First-principles data

Crystal; Case; Theory; Remark; Formation energy, charge state -1 [eV]
interstitial O near the a-Al2O3/a-InGa3Zn2O8 interface; 0.8 Å into the amorphous InGa3Zn2O8 from interface 1, bonded to 1 O + 1 Zn at charge +1, bonded to 1 Al + 1 Ga + 1 Zn at charge -2, Fermi level at the VBM of amorphous InGa3Zn2O8, against O2 molecules; HISS; "one site in one model; includes a wider rearrangement of the stack; the defect moves or rebonds away from this site; its depth differs with its charge; not checked against measurements"; 4.18